## Ge2TiO6 (No. 139), in the Hf2TiO6 lattice
GGA-PBE results
remark: doubtful
DOS within ~0.2 eV of EF: 0.103 states/eV per atom

## CsBaNiO3 (No. 64)
r2SCAN meta-GGA results
highest spin moment of any atom: 1.770 μB

## HfNb2CrC4 (No. 160)
PET-OMat-S (machine-learned potential) results
min. optical phonon freq. at Γ (imag. as negative): 101.4 1/cm

## Y2Sc3GaN6 (No. 12)
PET-OMAD-S+D3(BJ) (machine-learned potential) results
atomic volume: 11.7 Å³/atom

## GeSe, ultrathin sheet
GGA-PBE results
electron affinity χ: 3.39 eV

## body-centered cubic Mg
GGA-PBEsol results
DOS within ~0.2 eV of EF: 0.424 states/eV per atom
average vF: 11.30 10⁵ m/s
c11: 36.38 GPa
c12: 37.67 GPa
c44: 32.31 GPa

## W2N (No. 164)
RPBE results
atomic volume: 12.5 Å³/atom

## Ta2WN3 (No. 189)
DFT-LDA results
remark: doubtful: it includes the strain energy of another functional's geometry
formation energy from the elements: -1.30 eV per atom